Compound; Functional; Remark; log10 of the thermal desorption rate constant k_des in s⁻¹ at 200 °C; log10 of the thermal desorption rate constant k_des in s⁻¹ at 300 °C; log10 of the thermal desorption rate constant k_des in s⁻¹ at 400 °C
Al(CH3)I2 adsorbate on Al/Cu-terminated η2-CuAl(001) slab (axes b < c < a); detailed balance with unit sticking on r2SCAN+rVV10//rev-vdW-DF2; the same calculation in rev-vdW-DF2 missed its lab check on binding energies; -7.1; -2.8; 0.1